Calculated properties

Compound, Case, Theory, Remark, Result
free pair of neutral boron and titanium atoms, "lowest electronic state found, spin-unrestricted", scalar-relativistic r²SCAN, -, difference between the numbers of majority- and minority-spin electrons at 0.35 Å 1; difference between the numbers of majority- and minority-spin electrons at 0.4 Å 1; difference between the numbers of majority- and minority-spin electrons at 0.45 Å 1; difference between the numbers of majority- and minority-spin electrons at 0.5 Å 1; difference between the numbers of majority- and minority-spin electrons at 0.6 Å 1; difference between the numbers of majority- and minority-spin electrons at 0.7 Å 1
free pair of neutral phosphorus and lanthanum atoms, "lowest electronic state found, spin-unrestricted", scalar-relativistic CCSD(T), unlike r2SCAN's, difference between the numbers of majority- and minority-spin electrons at 0.5 Å 0.00; difference between the numbers of majority- and minority-spin electrons at 1.4 Å 0.00